| Formula | Space group | Method | Result |
|---|---|---|---|
| VAgRbTe3 | No. 11 | r²SCAN+rVV10 | average Bader charge of Rb 0.78 e; average Bader charge of Ag 0.05 e; average Bader charge of V 1.20 e; average Bader charge of Te -0.68 e |
| Bi2KCsO4 | No. 5 | r2SCAN | average Bader charge of Cs 0.82 e; average Bader charge of K 0.86 e; average Bader charge of Bi 1.69 e; average Bader charge of O -1.27 e |
| Sr3Cs2Cl8 | No. 12 | r²SCAN+rVV10 | average Bader charge of Cs 0.88 e; average Bader charge of Sr 1.62 e; average Bader charge of Cl -0.83 e |
| SnTiHfC | No. 186 | r2SCAN | average Bader charge of Hf 1.60 e; average Bader charge of Ti 1.51 e; average Bader charge of Sn -0.92 e; average Bader charge of C -2.19 e |
| C6H8Li2O10S2 | P-1 | r²SCAN+rVV10 | average Bader charge of Li 0.92 e; average Bader charge of H 0.51 e; average Bader charge of C 0.15 e; average Bader charge of O -1.36 e; average Bader charge of S 3.40 e |
| GaCu11La | No. 12 | r2SCAN | average Bader charge of La 1.53 e; average Bader charge of Cu -0.14 e; average Bader charge of Ga 0.04 e |
| Ir3MgSi7 | No. 167 | r2SCAN | average Bader charge of Mg 1.69 e; average Bader charge of Ir -2.05 e; average Bader charge of Si 0.64 e |
| Sb4O5F2 | No. 4 | r²SCAN+rVV10 | average Bader charge of Sb 2.01 e; average Bader charge of O -1.29 e; average Bader charge of F -0.79 e |
| Sn2NiSc8 | No. 12 | r2SCAN | average Bader charge of Sc 1.08 e; average Bader charge of Ni -3.27 e; average Bader charge of Sn -2.68 e |
| SnCu2Ca6 | No. 71 | r2SCAN | average Bader charge of Ca 1.19 e; average Bader charge of Cu -1.73 e; average Bader charge of Sn -2.64 e |
| La5HgTe4 | I4/m | r²SCAN+rVV10 | average Bader charge of La 1.51 e; average Bader charge of Hg -1.81 e; average Bader charge of Te -1.44 e |
| Rh4IrPt4 | I4/mmm | r2SCAN | average Bader charge of Rh 0.16 e; average Bader charge of Ir 0.06 e; average Bader charge of Pt -0.17 e |